Crystal & Space group & Case & Theory & Remark & Result \\
\hline
NiFeTe & P-3m1, trigonal & atomically thin sheet, 1-layer-thick film & r2SCAN+rVV10 & doubtful: differences from other cells or methods may come from unequal k-meshes, smearings or other settings & magnetic moment 1.1 μB per atom \\
Ge3Si4C3 & Cm, monoclinic & neutral carbon-site vacancy (site 1 of 3), 30 atoms/cell & SOGGA & - & density of states within about 0.4 eV of the Fermi level 0.196 states/eV per atom \\